crystal; symmetry; case; theory; remark; energy relative to the ordered Pmc21 structure [meV per atom]
MgZnO2; P3m1; -; SevenNet-0 (machine-learned potential); -; -5.069
SnPbS2; P21/m; -; PET-OMAD-S (machine-learned potential); doubtful: it includes the strain energy of another functional's geometry; 8.577
Hg2SSe; P3m1; -; PET-OMat-S+D3(BJ) (machine-learned potential); -; 3.848
SnGeSe2; P21/m; ordered, space group Pm, 0% unlike pairs; vdW-DF-cx; doubtful: it includes the strain energy of another functional's geometry; 7.149